DFT results

At the r2SCAN+rVV10 on rescaled rev-vdW-DF2 geometries level, interstitial F in the subsurface of Si-terminated tetragonal WSi2(112) (the most weakly bound atom of an adsorbed layer of 9.7 F atoms/nm² (8 per cell), with the others left on the surface, most stable site up to 2.15 Å deep) (remark: the same calculation in rev-vdW-DF2 missed its lab check on pure metals; a host atom moved far off its site; metastable, as a structure with a displaced host atom lies lower; reference state: metastable, as a structure with another adatom moved lies lower) shows an energy relative to adsorbed F of 2.94 eV.